When a C atom (in a molecule with no bond to the surface; bonded to 3 H and C) of intact adsorbed EtOH on SiO2(101) (α-cristobalite, OSiMe3: 2.4 nm⁻², OH: 2.4 nm⁻²) (coverage 0.61 per nm²) is calculated with PBEsol ΔSCF on r2SCAN+rVV10 geometries (remark: its lab check passed, but had no case like this; one of several forms of this termination), the EB(C 1s) (adsorbate-free surface E_vac = 0, calibrated to one experimental line) is 289.81 eV.